When F on O's site next to a vacancy of O in alpha-quartz SiO2 (P3221) is calculated with PBE0, the transition level above valence band (+1/0) is 5.40 eV and the transition level above valence band (0/-1) is 5.76 eV.
We ran DD-RSH-CAM on chlorine replacing sulfur (Cl_S) in CsCuS4 (P2_12_12_1) (crystallographic site 4a located at 0.18, 0.9, 0.1) and found that its transition level above valence band (+1/0) is 0.70 eV, its transition level below conduction band (+1/0) is 2.96 eV, its transition level above valence band (0/-1) is 2.05 eV and its transition level below conduction band (0/-1) is 1.60 eV.
We ran HSE on an arsenic vacancy next to silicon replacing aluminum (V_As–Si_Al) in AlAs (remark: Si_Al–v_As can rearrange into a lower defect) and found that its transition level above valence band (+2/0) is 0.91 eV, its transition level below conduction band (+2/0) is 1.18 eV, its transition level above valence band (0/-1) is 1.58 eV and its transition level below conduction band (0/-1) is 0.51 eV.
We ran r2SCAN+rVV10 with HSE06 band edges on antisite selenium on the antimony sublattice (Se_Sb) in Sb4Se3S3 (Pmc2_1) (site 2b, x/a = 0.5, y/b = 0.21, z/c = 0.62) and found that its transition level above valence band (+1/-1) is 0.78 eV and its transition level below conduction band (+1/-1) is 0.71 eV.
We ran r2SCAN with HSE06 band edges on fluorine replacing oxygen (F_O) in MgSeO4 (Cmcm) (8f site at (0, 0.24, 0.04)) and found that its transition level above valence band (+1/0) is 2.43 eV, its transition level below conduction band (+1/0) is 2.92 eV, its transition level above valence band (0/-1) is 2.82 eV and its transition level below conduction band (0/-1) is 2.52 eV.
We ran HSE on lithium replacing calcium (Li_Ca) in Ca2TiSnSi2O10 (P-1) and found that its transition level above valence band (+1/0) is 0.63 eV, its transition level below conduction band (+1/0) is 4.42 eV, its transition level above valence band (0/-1) is 1.17 eV and its transition level below conduction band (0/-1) is 3.88 eV.
We ran HSE on niobium replacing hafnium (Nb_Hf) in Ba3Hf2O7 (I4/mmm) and found that its transition level above valence band (+1/0) is 3.71 eV, its transition level below conduction band (+1/0) is 1.48 eV, its transition level above valence band (0/-1) is 4.50 eV, its transition level below conduction band (0/-1) is 0.69 eV, its transition level above valence band (-1/-2) is 4.92 eV and its transition level below conduction band (-1/-2) is 0.26 eV.
When antimony replacing tellurium (Sb_Te) in KNaTe (Pnma) is calculated with r2SCAN+rVV10 with HSE06 band edges, the transition level above valence band (+1/0) is 0.40 eV, the transition level below conduction band (+1/0) is 2.50 eV, the transition level above valence band (0/-1) is 1.47 eV and the transition level below conduction band (0/-1) is 1.43 eV.
When Te on Zn's site in Cd7ZnTe8 (F-43m) is calculated with r2SCAN+rVV10 with HSE06 band edges, the transition level above valence band (+2/+1) is 0.01 eV, the transition level below conduction band (+2/+1) is 1.59 eV, the transition level above valence band (+1/0) is 0.44 eV, the transition level below conduction band (+1/0) is 1.16 eV, the transition level above valence band (0/-1) is 1.21 eV and the transition level below conduction band (0/-1) is 0.40 eV.
We ran DD-RSH-CAM on chlorine replacing sulfur (Cl_S) in Ga2TeS4 (I4/m) and found that its transition level above valence band (+1/-1) is 1.66 eV and its transition level below conduction band (+1/-1) is 1.12 eV.
We ran HSE on a chlorine vacancy (V_Cl) in AlICl6 (P2_1) (crystallographic site 2a located at 0.2, 0.04, 0.32) (remark: further charges may be stable) and found that its transition level above valence band (+1/-1) is 1.27 eV and its transition level below conduction band (+1/-1) is 2.15 eV.
When sulfur replacing fluorine (S_F) in LiAuF4 (C2/c) (8f site at (0.11, 0.1, 0.68)) is calculated with HSE, the transition level above valence band (+2/+1) is 1.08 eV, the transition level below conduction band (+2/+1) is 3.26 eV, the transition level above valence band (+1/0) is 2.06 eV, the transition level below conduction band (+1/0) is 2.28 eV, the transition level above valence band (0/-1) is 3.15 eV and the transition level below conduction band (0/-1) is 1.18 eV.
When a nitrogen vacancy (V_N) in ZnBeGe2N4 (I-4) is calculated with HSE, the transition level above valence band (+1/0) is 2.58 eV, the transition level below conduction band (+1/0) is 1.24 eV, the transition level above valence band (0/-1) is 3.18 eV and the transition level below conduction band (0/-1) is 0.64 eV.
When an antimony vacancy (V_Sb) in CuScSb2S5 (Cmc2_1) (crystallographic site 4a located at 0, 0.35, 0.78) is calculated with HSE, the transition level above valence band (-1/-3) is 0.75 eV and the transition level below conduction band (-1/-3) is 0.83 eV.
We ran r2SCAN+rVV10 with HSE06 band edges on tellurium replacing iodine (Te_I) in Sr4BiI5 (C2/m) (lattice site 4i, frac. coords [0.33, 0, 0.15]) (remark: further charges may be stable) and found that its transition level above valence band (0/-1) is 0.47 eV and its transition level below conduction band (0/-1) is 1.51 eV.
We ran r2SCAN+rVV10 with HSE06 band edges on antisite selenium on the arsenic sublattice (Se_As) in CdAlAsSe (R3m) and found that its transition level above valence band (+1/0) is 1.99 eV and its transition level below conduction band (+1/0) is 0.02 eV.